First-principles data

compound; system; theory; remark; result
aluminum vacancy diffusion along the Σ3(111)[1-10] STGB in CsCl-structured RuAl; -; RPBE; "not checked against measurements; not relaxed in its magnetic state"; "excess migration barrier over bulk for the easiest direction -0.51 eV; migration barrier in the easiest direction minus the bulk's, plus the segregation energy -1.66 eV"
diffusion of the Co vacancy along the coincidence interface of B20 CoSi(001) with TiN(001); commensurate 4:9 interface supercell, rotated 0°, TiN strained -2.4%/-2.4%; PBEsol; "the same calculation in r2SCAN missed its lab check; an idealized interface; not relaxed in its magnetic state; the saddle's electronic state is unsure; the interface was relaxed in a higher electronic state"; "excess migration barrier over bulk for the easiest direction -1.42 eV; migration barrier in the easiest direction minus the bulk's, plus the segregation energy -1.50 eV"
diffusion of the Ti self-interstitial along the coincidence interface of C54 TiSi2(001) with two sheets of graphene; matched at 1:4 surface cells, rotated by 0.1°, graphene strained by -2.8% and -3.4%, with a the shortest axis and c the longest; rev-vdW-DF2; "the same calculation in r2SCAN missed its lab check; an idealized interface; the defect's lowest form includes an antisite, and might come apart; a path might leave an antisite behind"; "excess migration barrier over bulk for the easiest direction 1.35 eV; migration barrier in the easiest direction minus the bulk's, plus the segregation energy -2.12 eV"
diffusion of the Si self-interstitial along the metastable form of the coincidence interface of Si-terminated NiSi2(111) with N-terminated TiN(111); commensurate 7:12 interface supercell, rotated 10.9°, TiN strained -2.8%/-2.8%; PBEsol; "the same calculation in r2SCAN missed its lab check; an idealized interface; a path might leave an antisite behind; the defect's lowest form includes an antisite, and might come apart; the clean interface may be only metastable"; "excess migration barrier over bulk for the easiest direction 0.43 eV; migration barrier in the easiest direction minus the bulk's, plus the segregation energy -3.84 eV"
diffusion of the Si self-interstitial along the coincidence interface of Si-terminated CoSi2(111) with Ta-terminated WC-type TaN(0001); matched at 7:12 surface cells, rotated by 10.9°, TaN strained by -2.2% and -2.2%; r2SCAN; "this method missed its lab check; an idealized interface; may depend on the cell's width; the defect's lowest form includes an antisite, and might come apart"; "excess migration barrier over bulk for the easiest direction -1.14 eV; migration barrier in the easiest direction minus the bulk's, plus the segregation energy -1.88 eV"
diffusion of the Al interstitial or interstitialcy along the Σ5 (001) twist grain boundary in diamond-cubic Si; charge +1; r2SCAN; "not checked against measurements; no finite-size charge correction; not relaxed in its magnetic state"; excess migration barrier over bulk for the easiest direction 0.34 eV
diffusion of the Si self-interstitial along the Σ5 (210)[001] symmetric tilt grain boundary in fluorite NiSi2; -; RPBE; "not checked against measurements; the defect's lowest form includes an antisite, and might come apart"; "excess migration barrier over bulk for the easiest direction -0.39 eV; migration barrier in the easiest direction minus the bulk's, plus the segregation energy -3.76 eV"
diffusion of the Al self-interstitial along the Σ5 (210)[001] symmetric tilt grain boundary in CsCl-type NiAl; -; PBEsol; "not checked against measurements; a path might leave an antisite behind; may depend on the cell's width; the defect's lowest form includes an antisite, and might come apart"; "excess migration barrier over bulk for the easiest direction 0.63 eV; migration barrier in the easiest direction minus the bulk's, plus the segregation energy -3.21 eV"